DFT results

Q: What does DFT (PBE) give for ordered InP₀.₄As₀.₆ (Imm2)?
A: The longest distance from In to its first shell of neighbours is 2.676 Å.

Task: estimate the DFT (r2SCAN) result for RbAgIn2Br8 (P-1) (at 1 GPa).
Answer: longest distance from In to its first shell of neighbours 2.821 Å and change in volume -4.410 %

Q: What does DFT (LDA) give for AgZn₂InSe₄ (Pm) (-1.2% (001) biaxial strain)?
A: The longest distance from In to its first shell of neighbours is 2.619 Å and the strain normal to the (001) plane is 1.332 %.

Task: estimate the DFT (PBE) result for ordered InAs₀.₅Sb₀.₅ (C222) (-1% strain applied along the [100] axis).
Answer: longest distance from In to its first shell of neighbours 3.152 Å and mean transverse strain 0.270 %

Task: estimate the DFT (PBEsol) result for In2B2P3As (Pmm2) (-1.5% biaxial strain in the (100) plane).
Answer: longest distance from In to its first shell of neighbours 2.538 Å and strain normal to the (100) plane 1.163 %

Task: estimate the DFT (PBE) result for ordered Sc₀.₇₅In₀.₂₅N (Cmmm) (+1% strain applied along the [001] axis).
Answer: longest distance from In to its first shell of neighbours 2.346 Å and mean transverse strain -0.203 %

Task: estimate the DFT (r2SCAN) result for InZnSiN₃ (Cc) (-1.2% (001) biaxial strain).
Answer: longest distance from In to its first shell of neighbours 2.175 Å and strain normal to the (001) plane 0.757 %

Task: estimate the DFT (PBE) result for monoclinic indium germanate (-0.8% strain applied along the [100] axis).
Answer: longest distance from In to its first shell of neighbours 2.238 Å and mean transverse strain 0.304 %

Task: estimate the DFT (r2SCAN) result for InAlGa₂N₃P (Pm) (-3% (001) biaxial strain).
Answer: longest distance from In to its first shell of neighbours 2.378 Å and strain normal to the (001) plane 2.424 %

Task: estimate the DFT (PBEsol) result for InCuO (Cmme) (15 GPa).
Answer: longest distance from In to its first shell of neighbours 2.247 Å and change in volume -22.12 %

Q: What does DFT (PBE) give for ordered In₀.₈₇₅Ga₀.₁₂₅ (Cmmm)?
A: The longest distance from In to its first shell of neighbours is 3.427 Å.

Q: What does r2SCAN+D3(BJ) give for In4Ga4SSe7 (Pm) (-1.2% uniaxial strain along [010])?
A: The longest distance from In to its first shell of neighbours is 2.616 Å and the mean transverse strain is 0.300 %.

Task: estimate the DFT (PBEsol) result for Ag₂In₂Si (Cm) (4 GPa).
Answer: longest distance from In to its first shell of neighbours 3.101 Å and change in volume -5.934 %

Q: What does DFT (PBEsol) give for orthorhombic barium indate?
A: The longest distance from In to its first shell of neighbours is 2.302 Å.

Q: What does DFT (PBE) give for ordered In₀.₅Ga₀.₅N (Cm) (-1.6% strain applied along the [100] axis)?
A: The longest distance from In to its first shell of neighbours is 2.202 Å and the mean transverse strain is 0.433 %.

Q: What does DFT (PBEsol) give for Sc₃InAl₂N₆ (Cm) (+0.75% (001) biaxial strain)?
A: The longest distance from In to its first shell of neighbours is 2.312 Å and the strain normal to the (001) plane is -0.315 %.